Within PBEsol ΔSCF on r2SCAN+rVV10 geometries, a C atom (in C6H18N3Sn; bonded to 3 H and N; one of 6 alike) of the adsorbed product of the step O-H* + Sn(NMe2)4 → O-Sn(NMe2)3* + HNMe2 on α-cristobalite SiO2(101) with 4.9 single silanols per nm² (coverage 0.61 per nm²) (remark: not checked against measurements; the product may have lower forms) is found to have a C 1s CLS w.r.t. C coordinated to 3 H and 1 N in a free Sn(NMe2)4 molecule of 0.39 eV.